DFT results

orthorhombic V2HfMoO8 in Cmm2, No. 35
functional: HSE06 hybrid DFT
net spin moment: 0.17 μB/atom

PtNi2, (010) film, about 11 Å thick, with Pd for the outermost Ni
functional: HSE06 hybrid DFT
remark: doubtful: the cells may be in different spin or electronic states, so their differences needn't come from the stated change
net spin moment: 0.68 μB/atom